Computed values

compound & system & method & remark & ΔG‡ at 25 °C (maximum rise in G from the reactants or any prior minimum) [kJ mol⁻¹] \\
\hline
the aqueous cleavage of the Si-N bond of Si(OH)3-NH2 (a cluster model of silicon nitride) by OH⁻ & 4 further explicit waters, etchant at 1 mol/L, an alternative to the lowest path found, associative path & PBE0-D3(BJ)/SMD//B3LYP-D4 & this method missed its lab check; ωB97M-V's Si-N barriers are far below those from measured etch rates & 58.0 \\
cleavage of the Si–Ge bond by aqueous HF₂⁻ in the SiH₂(GeH₃)-GeH₃ cluster model of SiGe & 3 further explicit waters, etchant at 1 mol/L, an alternative to the lowest path found, associative path & PBE0-D3(BJ)/SMD//B3LYP-D4 & this method missed its lab check; rough, as a constrained structure stands in for a saddle; ωB97M-V's barriers for Ge and SiGe are far above those from measured etch rates & 95.1 \\